Calculated properties

r2SCAN+rVV10 run on HfGeO₄ (I4₁/a), lead substituting for germanium, 1 of 4 replaced finished: energy of substitution = 3.6 eV
DFT (r2SCAN) run on Rb2SrSn2Se4 (C2/m), I substituting for Se (7-fold site), 1 in 12 finished: energy of substitution = 0.6 eV
DFT-PBEsol run on orthorhombic SiSe₂, ruthenium substituting for silicon, 1 of 12 replaced (remark: doubtful: it includes the strain energy of another functional's geometry) finished: energy of substitution = 2.4 eV
optB88-vdW run on Co₆AgCu (C2/m), iron substituting for cobalt (next to 2 Ag, 8 Co and 2 Cu), 1 of 24 replaced (remark: doubtful: it includes the strain energy of another functional's geometry) finished: energy of substitution = -0.1 eV
WC run on ordered Mo₀.₅W₀.₅O₃ (P4mm), vanadium substituting for tungsten, 1 of 4 replaced (remark: doubtful: it includes the strain energy of another functional's geometry) finished: energy of substitution = 1.9 eV
vdW-DF-cx run on NaYP₂O₇ (P2₁), antimony substituting for phosphorus (site 1 of 2), 1 of 8 replaced (remark: doubtful: it includes the strain energy of another functional's geometry) finished: energy of substitution = 5.3 eV
DFT-PBEsol run on Mg₂SiO₄ (P3̄m1), palladium substituting for silicon, 1 of 6 replaced finished: energy of substitution = 9.3 eV
hybrid DFT (HSE06) run on In₅Ga₃P₆Sb₂ (Fmm2), tin substituting for indium (next to 4 P), 1 of 10 replaced (remark: doubtful: it includes the strain energy of another functional's geometry) finished: energy of substitution = 1.4 eV
hybrid DFT (HSE06) run on ZnGeO₃ (Pnma), titanium substituting for germanium, 1 of 8 replaced finished: energy of substitution = -4.6 eV
hybrid DFT (HSE06) run on Pd₃In (Pm3̄m), bismuth substituting for palladium, 1 of 24 replaced finished: energy of substitution = -0.7 eV
hybrid DFT (HSE06) run on Mn5Si3-type Y₅Si₃, hafnium substituting for yttrium (8-fold site), 1 of 20 replaced (remark: doubtful: it includes the strain energy of another functional's geometry) finished: energy of substitution = 0.6 eV
DFT-PBEsol run on Rb₂Cu₂ZrS₄ (P1̄), radium substituting for rubidium, 1 of 6 replaced finished: energy of substitution = -0.8 eV